First-principles data

vacuum-separated Hf$_{0.5}$Zr$_{0.5}$O$_{2}$ (010) slab containing 6 cation planes and constructed from the non-centrosymmetric orthorhombic structure (space group Pca2_1), c-axis polarization, plane-by-plane Hf/Zr alternation, top and bottom each with 1 NH in place of O per 27 Å² cell
functional: HSE06 on r²SCAN+rVV10 geometries
remark: not checked against measurements; sensitive to the arrangement of H; the k-mesh can miss a band edge
electron affinity (from the bulk band edge, face with the higher vacuum level): 1.92 eV
electron affinity (from the bulk band edge, face with the lower vacuum level): 1.89 eV

Cl-covered NiAl(110) at a coverage of 17.3 Cl atoms/nm², starting from the clean surface, surface unit cell of 0.92 nm²
functional: r²SCAN+rVV10
remark: a rebuilt layer, which a real surface needn't reach; from a provisional projection
mean ICOHP of the intact back bonds to Al before the modification (surface Ni bonded to 1 Cl of the added atoms): -1.54 eV
mean ICOHP of the intact back bonds to Al after the modification (surface Ni bonded to 1 Cl of the added atoms): -1.65 eV

tetragonal tungsten monoboride, after r2SCAN structural relaxation
functional: HSE06 + Boltzmann transport with a constant mean free path
remark: the same calculation in r2SCAN missed its lab check
apparent carrier density from the size of the mean Hall coefficient at 295 K: 5.94 ×10²² cm⁻³
Hall mobility at 295 K per nm of mean free path: 0.984 cm²/(V s)

clean (100) surface of TiN, Cl atom (bonded to Ti, and to Ti of the surface; one of 4 alike) of intact adsorbed TiCl4, 0.86 nm⁻² coverage
functional: RPBE ΔSCF on r²SCAN+rVV10 geometries
remark: its lab check passed, but had no case like this
core-level Cl 2p3/2 binding energy (from the Fermi level, calibrated to one measured line): 199.13 eV

gas-phase dissociative ionization e⁻ + BF3(thf) → BF3⁺ + THF + 2 e⁻, thf: tetrahydrofuran
functional: r²SCAN-D4//ωB97X-D3(BJ)
remark: not checked against measurements
thermochemical threshold energy at 0 K: 15.54 eV

L12 CuAu$_{3}$, orientation-averaged, single crystal, diffuse surface scattering (p = 0)
functional: PBEsol + a Boltzmann size-effect model
remark: not checked against measurements; its bulk resistivity comes from a calculation that missed its lab check
thin-film resistivity at 295 K (5 nm thick): 14.6 μΩ cm
thin-film resistivity at 295 K (10 nm thick): 10.1 μΩ cm
thin-film resistivity at 295 K (20 nm thick): 7.57 μΩ cm
thin-film resistivity at 295 K (50 nm thick): 5.90 μΩ cm

dissociative attachment process e + SiCl$_{3}$(O$_{2}$CH) → Cl + SiCl$_{2}$(O$_{2}$CH)⁻ in the gas phase
functional: PBE0-D3(BJ)//ωB97X-D3(BJ)
remark: not checked against measurements
thermochemical threshold energy at 0 K: 1.72 eV

zinc-blende InAs (F-43m), Y on In's site, neutral, 1e20 defects/cm³
functional: HSE06 (partly with r²SCAN force constants) + T-matrix and Boltzmann transport
remark: the same calculation in r2SCAN missed its lab check
lattice thermal conductivity at 300 K (with only the defect's mass change): 26.2 W/(m K)
lattice thermal conductivity at 300 K (with only the defect's force-constant change): 15.0 W/(m K)

splitting of CH$_{3}$C(O)$_{2}$CHC(CH$_{3}$)O* into co-products CH$_{3}$C(CH)O* and CH$_{3}$C(O)O* on the (111) face of rhodium
functional: RPBE//rev-vdW-DF2
activation barrier from the adsorbed reactant: 0.00 eV

Ge–H oxidation reaction between the germanium model cluster GeH(GeH$_{3}$)$_{2}$-H and H$_{2}$O$_{2}$ in water, no further explicit waters, etchant at 1 mol/L, one-step oxidation
functional: ωB97M-V/SMD//B3LYP-D4
remark: this method missed its lab check; a closed shell was kept, though an open one is lower; probably too high, as this functional overestimates saddles with a long O-O bond
electronic energy of the transition state relative to the separated reactants (Ge-O forms, H-O forms, Ge-H breaks, O-O breaks and H transfer): 137.5 kJ/mol

vacuum-separated ZrO$_{2}$ (101) slab containing 12 cation planes and constructed from the non-centrosymmetric orthorhombic structure (space group Pca2_1), polar axis [001], adsorbed species: OH⁻ (positive face) and H⁺ (negative face), 1 each per 37 Å²
functional: r²SCAN+rVV10
remark: not checked against measurements; sensitive to the arrangement of H; the k-mesh can miss a band edge
electron affinity (from the bulk band edge, polarization's positive face): 1.85 eV
electron affinity (from the bulk band edge, polarization's negative face): 1.63 eV

bare anatase TiO2(101), etch step *Ti + *OH + HF(g) → *Ti-F + H2O(g) (HF turning OH into H2O; once the site has reacted with 1 HF), 1.16 nm² cell
functional: HSE06-D3(BJ)//r²SCAN+rVV10
remark: not checked against measurements; the barrier may be largely the molecule's release from another site
activation barrier (from the adsorbed state): 0.37 eV
transition-state energy (relative to the separated reactants): -0.34 eV
reverse barrier (from the adsorbed products): 0.63 eV

polar Pca2₁ HfO$_{2}$ with cation-site fractions of 3.12% Si and 3.12% Sn, fully relaxed, single Hf$_{30}$SiSnO$_{64}$ SQS
functional: GGA-PBEsol
remark: not checked against measurements
mean optical permittivity: 5.09

gas-phase reaction CH3CH(CH3)NHCCH → CH3CHNHCCH + CH3
functional: CCSD(T)//PBE0-D3(BJ)
remark: not checked against measurements
reaction enthalpy at 298 K: 351.9 kJ/mol

wurtzite AlN with 41.7% Sc on the cation sublattice, (0001) layer biaxially strained by -3%, one Al$_{28}$Sc$_{20}$N$_{48}$ quasirandom cell, no configurational averaging
functional: r²SCAN+rVV10
mean Bader charge of Al: 2.49 e
mean Bader charge of Sc: 1.86 e
mean Bader charge of N: -2.23 e

gas-phase dissociative ionization e⁻ + Pd(allyl)(NH2) → Pd(allyl)⁺ + NH2 + 2 e⁻
functional: PBE0-D3(BJ)//ωB97X-D3(BJ)
remark: not checked against measurements
thermochemical threshold energy at 0 K: 9.20 eV

[GaCl$_{2}$(OH)(H$_{2}$O)$_{2}$](aq), trigonal bipyramid, spin singlet
functional: B3LYP-D4/C-PCM with no outer waters
highest harmonic wavenumber: 3816 cm-1

gas-phase dissociative ionization e⁻ + SnMe3(CH2tBu) → SnMe3 + CH2tBu⁺ (rearranged) + 2 e⁻
functional: r²SCAN-D4//ωB97X-D3(BJ)
remark: not checked against measurements
thermochemical threshold energy at 0 K: 9.04 eV

gas-phase reaction between RuO$_{4}$ and H$_{2}$O yielding the addition product RuO$_{3}$(OH)$_{2}$
functional: PBE0-D3(BJ)//ωB97X-D3(BJ)
remark: not checked against measurements; a species has a lower, rearranged form
reaction enthalpy at 298 K: 99.8 kJ/mol

AlN (aluminum nitride), $\mathrm{Br_{N}}$, net charge +2 e
functional: r²SCAN + T-matrix
remark: not checked against measurements; the defect's scattering is probably a little low; a weak resonance can come from the cell's size
resonant phonon-scattering frequency: 4.2 THz

MgO (Fm-3m), N on O's site, charge -1, no free-carrier scattering, 1e20 defects/cm³
functional: PBEsol (partly with r²SCAN force constants) + T-matrix and Boltzmann transport
remark: the same calculation in r2SCAN missed its lab check on dopants that give free carriers
lattice thermal conductivity at 300 K (with only the defect's mass change): 54.1 W/(m K)

amorphous phase of In-Ga-Zn-O with 4:1:1 cation stoichiometry, O atom (neighbours Ga at 1.91 Å (which has 4 O), Zn at 2.04 Å (4 O), In at 2.14 Å (5 O), In at 2.21 Å (6 O); 3.8 Å from the defect) at an O vacancy (charge +2; the missing O was bonded to 2 In, 1 Ga and 1 Zn; nearest metals Ga at 2.3 Å, In at 2.3 Å, In at 2.5 Å, Zn at 2.7 Å and In at 3.6 Å)
functional: HSE06 ΔSCF on r²SCAN geometries
remark: not checked against measurements; a learned potential made the glass; includes a lasting rearrangement of the glass; without the cell's charged background, about 0.2 eV higher per unit of positive charge
core-level O 1s binding-energy shift (relative to its element's mean in the defect-free film): 0.74 eV

YSi2 (P6/mmm), r2SCAN structure
functional: GGA-PBEsol
remark: the lattice has imaginary phonons at 295 K in one or more functionals
mean Fermi velocity: 7.63 ×10⁵ m/s

amorphous phase of In-Ga-Zn-O with 5:1:6 cation stoichiometry, O atom (of a hydroxyl; neighbours Zn at 2.01 Å (which has 4 O), In at 2.17 Å (5 O), Zn at 2.32 Å (5 O); H at 0.990 Å; 0.99 Å from the defect) at interstitial H (charge +1; as a hydroxyl; nearest metals Zn at 2.4 Å, Zn at 2.4 Å, In at 2.5 Å, Zn at 2.8 Å and In at 2.9 Å)
functional: r²SCAN
remark: such values missed their lab check; a learned potential made the glass
quadrupole coupling C_Q of ¹⁷O: -4.14 MHz
field-gradient asymmetry η: 0.49